- C$_{6}$H$_{12}$Te$_{2}$ (P$\bar{1}$, triclinic): r2SCAN+D3(BJ) electron effective mass 2.76 electron masses
- AuAs3O8 (C2/m): DFT-r2SCAN electron effective mass 0.63 electron masses
- C$_{16}$H$_{11}$ClO (P1, triclinic), +1% biaxial strain in the (001) plane: rVV10 (remark: doubtful) electron effective mass 6.14 electron masses
- TlHBr$_{2}$ (I4/mcm, tetragonal), +1.5% shear strain between [110] and [001]: GLLB-SC electron effective mass 0.36 electron masses
- W$_{4}$SeTe$_{7}$ (Pm, monoclinic), +1.6% uniaxial strain along [100]: DFT (LDA) electron effective mass 0.55 electron masses
- C$_{6}$H$_{11}$F$_{6}$N$_{2}$P (P2$_{1}$/c, monoclinic): rVV10 electron effective mass 3.83 electron masses
- TlGaSSe (P63mc): r2SCAN+D3(BJ) electron effective mass 0.10 electron masses
- CB$_{4}$Cl$_{6}$O (R3m, rhombohedral): optB86b-vdW electron effective mass 2.85 electron masses
- Sr4PbSe5 (I4/mmm): TASK electron effective mass 0.23 electron masses
- MgZn$_{5}$SiO$_{8}$ (Immm, orthorhombic): DFT-PBEsol electron effective mass 0.26 electron masses
- RbGaHf$_{2}$O$_{6}$ (P4/mmm, tetragonal), +1.5% biaxial strain in the (110) plane: DFT-r2SCAN electron effective mass 0.48 electron masses
- C3H3ClN2O3 (P21/m): HSE06+D3 electron effective mass 3.90 electron masses
- alpha-nitrogen (Pa$\bar{3}$, cubic), at 1 GPa: HSE06+D3 (remark: doubtful: the pseudopotential, basis or grid may have caused an error) electron effective mass 1.37 electron masses
- CdBe$_{4}$S$_{3}$Te$_{2}$ (Imm2, orthorhombic), +3.38% shear strain between [001] and [100]: DFT-r2SCAN electron effective mass 0.64 electron masses
- potassium niobium oxide (KNbO$_{3}$) (P4mm, tetragonal): vdW-DF2 (remark: doubtful: the cells may differ in a second way, such as a distortion that only some of them made, so their differences needn't come from the stated change) electron effective mass 0.45 electron masses
- C$_{5}$H$_{10}$N$_{2}$Te$_{2}$ (C2/c, monoclinic), at 6 GPa: DFT (LDA) electron effective mass 0.96 electron masses